DFT results

r²SCAN run on orthorhombic CrMn4Si2 (Ibam) finished: crystallographic density Dx = 5.80 g cm⁻³, decomposition energy (negative if stable) = 82 meV/atom, cohesion energy = 3.89 eV atom⁻¹, N(EF) = 0.53 per eV per atom
G0W0 with spin-orbit coupling run on tetragonal PbSiO4 (I41/amd) finished: theoretical band gap Eg = 2.16 eV
r²SCAN run on rhombohedral Ca3CdZnAs2Se2 (R3m) finished: r2SCAN high-frequency relative permittivity = 7.68
r2SCAN+U with independent particles and r2SCAN+U's gap, at long wavelengths run on triclinic Sr7GdMn8Se8O48 (P1), gap: own, wavelength: 589, thickness: 500 finished: static refractive index in the independent-particle approximation = 2.15, zero-frequency birefringence at the independent-particle level = 0.194
r²SCAN run on tetragonal Mg2Zr3Zn2 (I4/mmm) finished: net magnetization = 0.00 Bohr magnetons per atom
r²SCAN run on InReO4 (C2/c) finished: crystallographic density Dx = 5.76 g cm⁻³, cohesion energy = 5.13 eV atom⁻¹
r²SCAN run on tetragonal Nb8AlSb5 (I422) finished: net magnetization = 0.00 Bohr magnetons per atom
r²SCAN run on monoclinic VMoAl3Si (C2) finished: formation enthalpy = -0.28 eV atom⁻¹
r²SCAN run on tetragonal Ta4W5 (I4/mmm) finished: shear modulus G = 94 GPa, E = 251 GPa
r²SCAN run on rhombohedral YHfN2(10-14) surface (R-3m) finished: surface energy σ = 1.41 J m⁻²
the study of a defect (r2SCAN, along one configuration coordinate) run on monoclinic Zn2Al2Se5 (Cc), As_Se center finished: full width at half height of the defect luminescence band at 300 K = 0.43 eV, total Huang-Rhys (HR) factor of the defect centre = 22.0
HSE06+D3 run on As2Te3 (P21/c) finished: theoretical smallest direct gap = 0.84 eV, theoretical energy gap including spin-orbit interaction = 0.57 eV, crystallographic density Dx = 6.47 g cm⁻³, decomposition energy (negative if stable) = 35 meV/atom [experimental value: band gap = 1.0 eV, density = 6.1 g/cm³]
r²SCAN run on tetragonal MnCu3As2 (P4/nmm) finished: maximum local magnetic moment = 3.92 μ_B, μ0M = 0.00 T, unsigned degree of spin polarisation at EF = 0.00 %, energy by which FM order is favored over the best competing order = -96.6 meV per magnetic atom
HSE06 run on triclinic La3GdW6O23F (P1) finished: theoretical smallest direct gap = 1.79 eV
r²SCAN run on Y6IrO12 (R-3) finished: net magnetization = 0.00 Bohr magnetons per atom
HSE06 run on monoclinic Hf2TaO5N (P21/c) finished: theoretical smallest direct gap = 4.48 eV, crystallographic density Dx = 10.35 g cm⁻³, decomposition energy (negative if stable) = 30 meV/atom
r²SCAN run on orthorhombic HoSc3Se (Pbcm) finished: atomic volume = 24.8 Å³/atom
r²SCAN run on tetragonal SrThSc2PtGeN (P4/nmm) finished: net magnetization = 0.00 Bohr magnetons per atom
r²SCAN run on tetragonal Ni4H3(112) surface (I4/mmm) (remark: on (112), nearest to Ni) finished: r2SCAN CO2(g) dissociative chemisorption barrier = 0.27 eV
r²SCAN run on Y3ZrN4 (Pm-3m) finished: atomic volume = 13.9 Å³/atom
PBEsol run on hexagonal Ti5Si3, elements: metals finished: lowest E_f (antisite pair) = 4.20 eV
r2SCAN+rVV10 run on rhombohedral La5Zn3P3O5Br2 (R-3m) finished: net magnetization = 0.00 Bohr magnetons per atom
r²SCAN run on YNi4Ge (Cccm) finished: bulk modulus K = 162 GPa
PBEsol run on LiCa3YMg3S8 (R-3m) finished: bulk modulus K = 65 GPa